First-principles data

At the PBEsol level, CsCl-type CoFe shows a magnetic moment of 2.27 μB/atom. Measurements on CoFe (Pm-3m) find a saturation moment per atom of 2.5 μB (0 K). According to PBEsol, the (111) surface of VPt3 (space group Pm-3m) (9.1 Å film) has a magnetic moment of 0.22 μB/atom. At the PBE level, CoRu (space group P4/mmm) (remark: doubtful) shows a magnetic moment of 0.41 μB/atom. According to PBE, the (1 1 1) surface of L12 MnNi3 (space group Pm-3m, #221) (4.0 Å film) has a magnetic moment of 1.39 μB/atom. At the PW91 level, a (0001) film of Co (about 12 Å thick, with Ir for the outermost Co) shows a magnetic moment of 1.13 μB/atom. According to PBE, a sheet of CdCl2-type NiCl2 (4 layers) has a magnetic moment of 0.67 μB/atom. According to PBE, LaYCo4Au4As4 (space group Pm, #6) has a magnetic moment of 0.09 μB/atom. At the LDA level, FeGaCl6 (space group R3) (remark: doubtful: the run may have ended in a false, metastable or unconverged electronic or spin state) shows a magnetic moment of 0.12 μB/atom. At the HSE06 level, a sheet of alpha-TiCl3 (space group R-3) (2 layers) shows a magnetic moment of 0.25 μB/atom. According to PBE, the (1 0 0) surface of Mn2GaSi (space group Pmn21, #31) (3.8 Å film) has a magnetic moment of 1.36 μB/atom. According to vdW-DF-cx, Nb4CrN5 (space group I4/mmm, #139) (remark: not the ground state) has a magnetic moment of 0.27 μB/atom. According to PBEsol, the (11-20) surface of NiAs-type CrSb (space group P63/mmc) (7.9 Å film) has a magnetic moment of 1.44 μB/atom. At the PBEsol level, the (0 1 0) surface of WMn (space group Cmm2, #35) (8.5 Å film) shows a magnetic moment of 0.69 μB/atom. At the PBE level, Y4Ti3NiO12 (space group P-1, #2) (remark: not the ground state; doubtful) shows a magnetic moment of 0.12 μB/atom. At the PBEsol level, CoAgCuIn (space group P3m1, #156) shows a magnetic moment of 0.37 μB/atom. According to PBE+rVV10L+U, a sheet of CrOBr has a magnetic moment of 1.00 μB/atom.